Simulation summary

Na₂Sn(C₂O₄)₂ (C2/c, No. 15) was studied in r²SCAN, where its ε_inf equals 2.80, its ionic permittivity equals 5.29, its refr. index equals 1.67, its birefringence Δn equals 0.129, its reflectance in the transparent region below the gap equals 0.063 and its optical polarizability equals 16.9 Å³ per formula unit.